DFT results

ωB97M-V//r2SCAN+rVV10 gives the reaction MoCl5 → MoCl4* + Cl* on amorphous HfO<sub>2</sub> bearing 6.7 fluorine atoms per square nanometer (cell footprint 1.19 nm²) (remark: r2SCAN+rVV10 missed its lab check on barriers; a lower path may exist; one patch of a glass that a learned potential made; the slab has a lower form) a transition-state energy relative to the separated reactants of -1.93 eV. optB88-vdW//r2SCAN+rVV10 predicts that the reaction CoCp2 → C10H9Co* + H* (by C-H scission; CoCp2 = bis(cyclopentadienyl)cobalt) at a full inhibitor layer of acetylacetone (enol) (bound by Hacac → C5H7O2* + ½ H2; 2.5 per nm²), less one molecule per cell, on bare Ru(0001) (1.57 nm² cell) (remark: not checked against measurements) has a transition-state energy relative to the separated reactants of -0.95 eV, an activation barrier relative to the adsorbed state of 0.31 eV, a transition-state energy difference between the inhibited and uninhibited surfaces (inhibited − uninhibited, each at its best site) of 0.33 eV and a ΔE<sub>r</sub> for forming the adsorbed products from the non-interacting reactants of -1.33 eV. rev-vdW-DF2//r2SCAN+rVV10 gives the reaction Ru(tmm)(CO)3 → Ru(tmm)(CO)2* + CO* (Ru(tmm)(CO)3 = tricarbonyl(trimethylenemethane)ruthenium) at a full inhibitor layer of butanoic acid (bound by nPrCOOH → C4H7O2* + ½ H2; 5.6 per nm²) on TiN(100) (clean surface) (cell footprint 1.78 nm²) (remark: not checked against measurements; from a constrained structure, not a true saddle) a transition-state energy relative to the separated reactants of 4.70 eV and a transition-state energy difference between the inhibited and uninhibited surfaces (inhibited − uninhibited, each at its best site) of 5.00 eV. rev-vdW-DF2//r2SCAN+rVV10 gives the reaction [C4H9S]* + Hf(NMe2)4 → NMe2* + [C4H9S]Hf(NMe2)3* (Hf(NMe2)4 = tetrakis(dimethylamido)hafnium) at a full inhibitor layer of butanethiol (bound by BuSH → C4H9S* + ½ H2; 5.9 per nm²) on Cu (100), bare (cell footprint 1.01 nm²) (remark: not checked against measurements; a higher saddle may lie on the way; a surface atom is drawn up, over an unknown barrier; an inhibitor lifts off the surface, over an unknown barrier; from a constrained structure, not a true saddle; includes a rearrangement of the surface; the top may be a constrained point on the way into the layer) a transition-state energy relative to the separated reactants of 1.88 eV.